Relaxed structures from a DFT study of Y in place of Hf at the 180° domain wall on (010) in polar orthorhombic (Pca21) HfO2

They can include metastable forms and reference structures, such as a clean host or a free molecule. Learned potentials proposed many of the starting structures, and made any amorphous part.

The defect with the wall at one place (Hf71O144Y, charge -1), relaxed in r2SCAN+rVV10:
216
Lattice="5.1112 5.1266 0 -5.1112 5.1266 0 -0.0006 -0.0001 44.4468" pbc="T T T"
O -1.343 1.51 0.004
O 1.232 3.727 0.014
O -1.323 3.967 0.012
O 3.788 3.967 0.012
O -3.898 6.183 0.003
O 1.213 6.183 0.003
O -1.343 6.637 0.004
O 1.232 8.853 0.014
Hf 0.015 2.481 1.183
Hf -2.542 5.211 1.182
Hf 2.569 5.211 1.182
Hf 0.015 7.608 1.183
O 1.785 1.861 2.174
O -0.77 5.829 2.174
O 4.341 5.829 2.174
O 1.785 6.987 2.174
O -0.877 3.3 2.783
O -3.432 4.39 2.783
O 1.679 4.39 2.783
O -0.877 8.426 2.783
Hf -2.633 2.717 3.815
Hf 2.478 2.717 3.815
Hf -0.077 4.972 3.815
Hf -0.077 10.099 3.815
O -1.339 1.36 4.748
O -3.894 6.328 4.748
O 1.217 6.329 4.748
O -1.339 6.487 4.748
O 1.218 3.777 5.164
O -1.337 3.911 5.164
O 3.774 3.911 5.164
O 1.218 8.904 5.164
Hf -0.06 2.397 6.098
Hf -2.616 5.291 6.098
Hf 2.495 5.291 6.098
Hf -0.06 7.524 6.098
O 1.809 1.902 7.045
O -0.746 5.785 7.045
O 4.365 5.785 7.045
O 1.809 7.029 7.046
O -0.758 3.226 7.784
O -3.313 4.462 7.784
O 1.798 4.462 7.784
O -0.758 8.352 7.784
Hf -2.626 2.731 8.747
Hf 2.485 2.731 8.747
Hf -0.071 4.956 8.746
Hf -0.071 10.082 8.746
O 1.212 1.222 9.648
O 1.212 6.348 9.648
O -1.344 6.464 9.648
O 3.767 6.464 9.648
O 1.206 3.787 10.093
O -1.349 3.899 10.093
O 3.762 3.899 10.093
O 1.206 8.914 10.094
Hf -0.069 2.39 11.016
Hf -2.625 5.295 11.017
Hf 2.487 5.295 11.017
Hf -0.069 7.517 11.016
O 1.808 1.906 11.951
O -0.748 5.779 11.952
O 4.364 5.779 11.952
O 1.808 7.032 11.953
O -0.757 3.222 12.698
O -3.312 4.464 12.7
O 1.799 4.463 12.698
O -0.755 8.348 12.699
Hf -2.631 2.731 13.667
Hf 2.48 2.729 13.666
Hf -0.075 4.954 13.666
Hf -0.076 10.082 13.667
O 1.209 1.22 14.562
O 1.21 6.345 14.562
O -1.347 6.464 14.562
O 3.764 6.467 14.56
O 1.198 3.782 15.001
O -1.357 3.901 15.002
O 3.752 3.901 14.999
O 1.198 8.909 15.005
Hf -0.079 2.393 15.94
Hf -2.632 5.291 15.941
Hf 2.478 5.29 15.938
Hf -0.079 7.517 15.938
O 1.774 1.891 16.882
O -0.775 5.789 16.883
O 4.334 5.79 16.872
O 1.773 7.015 16.888
O -0.781 3.235 17.602
O 1.77 4.449 17.597
O -3.321 4.45 17.604
O -0.785 8.362 17.589
Hf -2.627 2.71 18.59
Hf 2.485 2.719 18.584
Hf -0.069 4.959 18.589
Hf -0.072 10.09 18.579
O -1.316 1.355 19.515
O -3.887 6.323 19.536
O -1.323 6.485 19.525
O 1.238 6.31 19.554
O 1.172 3.718 19.877
O -1.373 3.938 19.904
O 3.721 3.966 19.861
O 1.158 8.841 19.864
Hf -0.104 2.419 20.901
Hf -2.657 5.259 20.887
Hf 2.448 5.252 20.905
Hf -0.112 7.536 20.918
O -1.138 5.992 22.03
O 3.835 6.173 22.048
O 1.415 1.601 22.07
O 1.321 6.71 22.134
O -3.307 4.125 22.323
O -0.965 8.542 22.334
O 1.691 4.235 22.393
O -0.756 3.41 22.462
Hf -2.431 2.571 23.441
Y -4.992 5.136 23.447
Hf 0.102 5.121 23.455
Hf -2.495 7.739 23.505
O 1.288 3.682 24.65
O 3.814 3.997 24.672
O -1.233 4.067 24.664
O -1.221 6.531 24.687
O 1.376 8.739 24.679
O -1.285 1.43 24.813
O 1.299 6.276 24.755
O -3.746 6.385 24.841
Hf -0.017 7.798 25.83
Hf -0.02 2.686 25.865
Hf -2.576 5.022 25.852
Hf 2.542 5.029 25.857
O -4.387 4.459 26.846
O -1.802 3.274 26.894
O 0.753 4.444 26.878
O -1.804 8.382 26.888
O -1.771 5.844 27.515
O 3.326 5.832 27.538
O 0.782 6.999 27.514
O 0.757 1.881 27.555
Hf 0.017 0.162 28.488
Hf 0.02 5.296 28.488
Hf -2.539 7.542 28.494
Hf 2.578 7.538 28.494
O 1.297 3.785 29.463
O -1.257 3.927 29.464
O 3.852 3.924 29.466
O 1.295 8.91 29.452
O -1.283 1.356 29.888
O -3.84 6.344 29.891
O 1.269 6.349 29.882
O -1.285 6.484 29.881
Hf 0.008 2.735 30.772
Hf -2.548 4.968 30.773
Hf 2.562 4.97 30.774
Hf 0.007 7.863 30.772
O -1.862 3.236 31.762
O -4.414 4.463 31.763
O 0.696 4.465 31.765
O -1.861 8.364 31.764
O 0.674 1.914 32.504
O -1.879 5.789 32.502
O 3.231 5.787 32.505
O 0.676 7.04 32.502
Hf -0.008 0.175 33.421
Hf -0.008 5.302 33.422
Hf -2.564 7.526 33.422
Hf 2.547 7.526 33.422
O 1.276 3.794 34.368
O -1.279 3.907 34.367
O 3.832 3.907 34.367
O 1.276 8.92 34.367
O -1.295 1.347 34.811
O -3.851 6.352 34.81
O 1.26 6.353 34.81
O -1.296 6.474 34.81
Hf -0.007 2.737 35.694
Hf -2.563 4.963 35.694
Hf 2.548 4.963 35.694
Hf -0.007 7.863 35.694
O -1.872 3.237 36.679
O -4.427 4.462 36.679
O 0.684 4.462 36.679
O -1.872 8.364 36.679
O 0.657 1.91 37.413
O -1.899 5.79 37.413
O 3.212 5.789 37.413
O 0.657 7.036 37.413
Hf -0.032 0.17 38.342
Hf -0.032 5.296 38.342
Hf -2.588 7.529 38.341
Hf 2.523 7.529 38.341
O 1.25 3.781 39.3
O -1.305 3.917 39.3
O 3.806 3.917 39.3
O 1.25 8.908 39.3
O -1.316 1.371 39.71
O -3.871 6.327 39.71
O 1.24 6.327 39.71
O -1.316 6.497 39.71
Hf -0.014 2.721 40.627
Hf -2.57 4.977 40.626
Hf 2.542 4.977 40.626
Hf -0.014 7.847 40.627
O -1.741 3.326 41.697
O -4.296 4.371 41.697
O 0.815 4.371 41.697
O -1.741 8.452 41.697
O 0.667 1.852 42.277
O -1.888 5.845 42.276
O 3.223 5.845 42.276
O 0.667 6.979 42.277
Hf 2.424 2.488 43.253
Hf -0.132 5.207 43.253
Hf 4.979 5.207 43.253
Hf 2.424 7.615 43.253

The defect with the wall at one place (Hf71O144Y, charge -1), relaxed in r2SCAN+rVV10:
216
Lattice="5.1112 5.1266 0 -5.1112 5.1266 0 -0.0006 -0.0001 44.4468" pbc="T T T"
O -1.337 1.511 0.003
O 1.242 3.725 0.016
O -1.313 3.969 0.016
O 3.798 3.969 0.016
O -3.892 6.183 0.003
O 1.219 6.183 0.003
O -1.337 6.638 0.003
O 1.242 8.852 0.016
Hf 0.02 2.482 1.181
Hf -2.535 5.212 1.181
Hf 2.576 5.212 1.182
Hf 0.02 7.609 1.181
O 1.79 1.862 2.174
O -0.765 5.832 2.174
O 4.346 5.832 2.174
O 1.79 6.989 2.174
O -0.872 3.301 2.784
O -3.428 4.394 2.784
O 1.683 4.394 2.784
O -0.872 8.427 2.784
Hf -2.63 2.72 3.814
Hf 2.481 2.72 3.814
Hf -0.075 4.974 3.814
Hf -0.075 10.101 3.814
O -1.338 1.362 4.748
O -3.894 6.332 4.748
O 1.217 6.332 4.748
O -1.338 6.489 4.748
O 1.22 3.78 5.164
O -1.336 3.914 5.164
O 3.775 3.914 5.164
O 1.22 8.906 5.164
Hf -0.061 2.4 6.097
Hf -2.616 5.294 6.097
Hf 2.495 5.294 6.097
Hf -0.061 7.527 6.097
O 1.808 1.905 7.045
O -0.748 5.789 7.045
O 4.363 5.789 7.045
O 1.808 7.032 7.045
O -0.761 3.228 7.784
O -3.316 4.466 7.784
O 1.795 4.466 7.784
O -0.761 8.355 7.784
Hf -2.632 2.735 8.745
Hf 2.48 2.735 8.745
Hf -0.076 4.959 8.745
Hf -0.076 10.085 8.745
O 1.205 1.227 9.647
O 1.205 6.353 9.648
O -1.351 6.467 9.647
O 3.76 6.467 9.647
O 1.2 3.792 10.093
O -1.355 3.903 10.093
O 3.756 3.902 10.094
O 1.2 8.918 10.093
Hf -0.077 2.394 11.014
Hf -2.633 5.3 11.014
Hf 2.479 5.3 11.014
Hf -0.077 7.521 11.014
O 1.802 1.912 11.948
O 4.358 5.782 11.949
O 1.802 7.038 11.95
O -0.755 5.783 11.95
O -0.766 3.224 12.699
O -3.322 4.47 12.7
O 1.79 4.47 12.699
O -0.764 8.35 12.7
Hf -2.647 2.738 13.665
Hf 2.465 2.736 13.664
Hf -0.09 4.957 13.664
Hf -0.09 10.085 13.665
O 1.193 1.228 14.553
O 1.192 6.355 14.554
O -1.364 6.465 14.557
O 3.746 6.467 14.551
O 1.183 3.794 15.003
O -1.374 3.902 15.003
O 3.737 3.899 15.003
O 1.183 8.922 15.007
Hf -0.093 2.393 15.932
Hf -2.648 5.301 15.935
Hf 2.466 5.301 15.931
Hf -0.092 7.52 15.931
O 4.355 5.773 16.844
O 1.788 1.916 16.855
O -0.769 5.784 16.864
O 1.791 7.043 16.852
O -0.79 3.232 17.603
O -3.34 4.478 17.619
O 1.766 4.471 17.608
O -0.78 8.351 17.61
Hf -2.676 2.741 18.58
Hf 2.445 2.739 18.581
Hf -0.109 4.952 18.585
Hf -0.116 10.088 18.585
O 3.712 6.462 19.406
O 1.168 1.239 19.477
O 1.165 6.365 19.46
O -1.392 6.458 19.47
O 1.164 3.787 19.915
O -1.392 3.881 19.923
O 3.709 3.897 19.902
O 1.16 8.931 19.94
Hf -0.121 2.379 20.839
Hf -2.648 5.298 20.85
Hf 2.431 5.309 20.843
Hf -0.118 7.519 20.852
O 4.221 5.823 21.696
O -0.759 5.745 21.756
O 1.722 7.022 21.818
O 1.695 1.837 21.855
O -3.149 4.429 22.546
O 1.784 4.45 22.535
O -0.852 8.292 22.498
O -0.711 3.175 22.579
Hf -2.601 2.708 23.507
Hf 2.481 2.731 23.516
Hf -0.073 4.959 23.483
Y -0.031 10.136 23.464
O -1.31 6.46 24.449
O 1.219 6.324 24.466
O -1.36 1.404 24.574
O -3.821 6.401 24.585
O 1.178 3.775 24.841
O -1.332 3.961 24.848
O 3.71 3.886 24.905
O 1.259 8.828 24.883
Hf -0.072 2.433 25.826
Hf -2.626 5.258 25.807
Hf 2.466 5.276 25.794
Hf -0.093 7.549 25.778
O -1.119 6.049 27
O 3.978 6.038 27.042
O 1.427 6.768 27.012
O 1.409 1.628 27.082
O -0.815 3.421 27.37
O -3.341 4.283 27.381
O 1.746 4.268 27.351
O -0.767 8.523 27.385
Hf -2.444 2.585 28.367
Hf -4.974 5.104 28.366
Hf 0.121 5.098 28.364
Hf -2.422 7.733 28.366
O 1.359 3.611 29.59
O -1.193 4.089 29.6
O 3.913 4.096 29.599
O 1.359 8.73 29.603
O -1.305 1.445 29.694
O -3.862 6.256 29.717
O 1.257 6.257 29.673
O -1.297 6.561 29.674
Hf -0.014 2.667 30.773
Hf -2.573 5.022 30.777
Hf 2.537 5.032 30.774
Hf -0.024 7.796 30.774
O -1.796 3.269 31.799
O -4.354 4.421 31.801
O 0.759 4.426 31.793
O -1.803 8.394 31.791
O 0.794 1.855 32.439
O -1.753 5.846 32.427
O 3.355 5.84 32.433
O 0.804 6.975 32.423
Hf 0.03 0.157 33.41
Hf 0.03 5.282 33.407
Hf -2.528 7.539 33.408
Hf 2.585 7.538 33.408
O 1.302 3.772 34.377
O -1.254 3.924 34.377
O 3.857 3.922 34.376
O 1.302 8.897 34.378
O -1.276 1.355 34.794
O -3.83 6.34 34.795
O 1.279 6.339 34.79
O -1.275 6.481 34.79
Hf 0.014 2.729 35.694
Hf -2.541 4.965 35.694
Hf 2.569 4.966 35.694
Hf 0.014 7.855 35.694
O -1.841 3.239 36.685
O -4.398 4.455 36.684
O 0.714 4.455 36.684
O -1.842 8.366 36.684
O 0.688 1.902 37.408
O -1.866 5.793 37.407
O 3.244 5.792 37.408
O 0.689 7.028 37.407
Hf -0.01 0.165 38.339
Hf -0.01 5.292 38.34
Hf -2.566 7.529 38.339
Hf 2.546 7.529 38.34
O 1.271 3.777 39.303
O -1.285 3.917 39.303
O 3.826 3.917 39.302
O 1.271 8.903 39.303
O -1.297 1.371 39.71
O -3.852 6.324 39.709
O 1.259 6.324 39.709
O -1.297 6.497 39.709
Hf 0.004 2.719 40.626
Hf -2.551 4.976 40.626
Hf 2.56 4.976 40.626
Hf 0.004 7.845 40.626
O -1.717 3.33 41.703
O -4.272 4.365 41.703
O 0.839 4.365 41.703
O -1.717 8.456 41.703
O 0.682 1.846 42.274
O -1.873 5.849 42.274
O 3.238 5.848 42.274
O 0.682 6.972 42.274
Hf 2.434 2.49 43.251
Hf -0.122 5.204 43.251
Hf 4.989 5.204 43.251
Hf 2.434 7.616 43.251
